DFT results

Task: estimate the N12 result for a neutral Sc vacancy defect (Vac_Sc) (next to 2 C and 1 N) in Sc8C3N (#166) (24-atom cell).
Answer: electronic density of states near the Fermi level (within about 0.4 eV) 0.779 states/eV per atom

Q: What does HSE06 give for the (001) surface of ScIrAl2 (Cmcm) (3.5 Å film)?
A: The calculated VBM–CBM gap is 0.00 eV.

Task: estimate the HISS result for a sheet of Ag2WSe4 (I-42m) (1 layer).
Answer: ionization potential (IP) 5.85 eV

Q: What does r2SCAN+D3(BJ)-ATM give for CuGa2PS2 (I-4m2)?
A: The V/N is 19.0 A^3/atom.